GdAg₂In (space group P4/mmm), P4/mmm order with 67% unlike pairs
functional: HISS
DOS near EF (about ±0.4 eV): 0.409 states/eV per atom
spin polarization near EF: 17.46 %
largest atomic spin magnetic moment: 7.360 μB

CaCdCu₄O₆ (space group Pmm2), +0.5% biaxial strain in the (001) plane
functional: vdW-DF-cx
DOS near EF (about ±0.4 eV): 0.295 states/eV per atom

TaMo₄Se₁₀ (space group P1)
functional: rev-vdW-DF2
DOS near EF (about ±0.4 eV): 0.372 states/eV per atom

CoPt₂Pd₅ (space group I4/mmm), no spin
functional: WC
DOS near EF (about ±0.4 eV): 1.909 states/eV per atom

TaNbIr₁₀ (space group C2/m)
functional: r2SCAN+SOC
DOS near EF (about ±0.4 eV): 0.635 states/eV per atom

Mn₂Co₃Pt₄Ni₃ (space group P2/m), +4.5% biaxial strain in the (001) plane
functional: GGA-PBEsol
DOS near EF (about ±0.4 eV): 1.332 states/eV per atom
spin polarization near EF: -26.22 %
largest atomic spin magnetic moment: 3.304 μB
elastic strain energy: 26.70 meV per atom
mean in-plane stress (negative in compression): 5.780 GPa

CaTaO₃ (space group I4/mcm), on the lattice of SrTaO3
functional: LDA
DOS near EF (about ±0.4 eV): 0.296 states/eV per atom

paramontroseite VO₂, -2.4% biaxial strain in the (010) plane
functional: GGA-PBEsol
DOS near EF (about ±0.4 eV): 0.516 states/eV per atom
spin polarization near EF: 83.62 %
largest atomic spin magnetic moment: 0.762 μB
elastic strain energy: 6.552 meV per atom
mean in-plane stress (negative in compression): -4.383 GPa

B₇N₅P₂ (space group R3m)
functional: GGA-PBEsol
DOS near EF (about ±0.4 eV): 0.072 states/eV per atom

Nb2W2CN2 (space group P1)
functional: r²SCAN
DOS near EF (about ±0.4 eV): 0.313 states/eV per atom
ΔE vs. Imm2 order: -17.78 meV per atom

Pd5AuAgIn5 (space group Cm)
functional: LDA
DOS near EF (about ±0.4 eV): 0.356 states/eV per atom

Gd₃AlO (space group P4̄m2), at 6 GPa
functional: r2SCAN+SOC
DOS near EF (about ±0.4 eV): 0.473 states/eV per atom
largest atomic spin magnetic moment: 6.901 μB
max. abs. orbital moment on a single atom: 0.014 μB

Hf2W2SSe7 (space group P3m1)
functional: rev-vdW-DF2
DOS near EF (about ±0.4 eV): 0.360 states/eV per atom

TaNbSe (space group I4mm)
functional: r2SCAN+D3(BJ)+SOC
DOS near EF (about ±0.4 eV): 0.536 states/eV per atom

Ba6Bi3N2 (space group I4/mmm)
functional: r2SCAN+rVV10
DOS near EF (about ±0.4 eV): 1.161 states/eV per atom

SrAg₂IrF₈ (space group P2/m)
functional: r²SCAN
DOS near EF (about ±0.4 eV): 0.397 states/eV per atom
spin polarization near EF: -47.31 %
largest atomic spin magnetic moment: 0.540 μB

TaNbMo₁₂ (space group R3̄), +1.5% biaxial strain in the (0001) plane
functional: r²SCAN
DOS near EF (about ±0.4 eV): 0.522 states/eV per atom
elastic strain energy: 8.646 meV per atom
mean in-plane stress (negative in compression): 5.647 GPa

Mn16SnGe (space group C2/m), +1.2% uniaxial strain along [010]
functional: HSE06
remark: doubtful: the average over energy may be far from the value at the Fermi level itself, and can even change the other way
DOS near EF (about ±0.4 eV): 0.516 states/eV per atom

Pt5Ga3 (space group Pbam), -3% uniaxial strain along [001]
functional: HSE06
DOS near EF (about ±0.4 eV): 0.217 states/eV per atom
elastic strain energy: 6.036 meV per atom
axial stress under uniaxial loading (tensile positive): -4.064 GPa

Ta₃Nb₃W₄Mo₄ (space group Amm2), Amm2 order with 50% unlike pairs
functional: SOGGA
DOS near EF (about ±0.4 eV): 0.637 states/eV per atom

Hf6AlGa2N3 (space group C2/m)
functional: r2SCAN+SOC
DOS near EF (about ±0.4 eV): 0.324 states/eV per atom

MnGaGe (space group P4/nmm), no spin
functional: r2SCAN-L
DOS near EF (about ±0.4 eV): 0.862 states/eV per atom

Ir₃RuTe₈ (space group R3̄)
functional: revTPSS
DOS near EF (about ±0.4 eV): 0.622 states/eV per atom

La6TaO12 (space group R-3)
functional: TM
DOS near EF (about ±0.4 eV): 0.837 states/eV per atom